{"compound": "Ti2AlN", "space_group": "P6_3/mmc", "system": "B at a vacancy trap on the N sublattice, boron with 6 Ti in its first coordination shell", "method": "r2SCAN", "minimum B-Ti distance [Å]": 2.13, "d(B–V_N) with the vacancy at the nearest ideal N site [Å]": 0.00}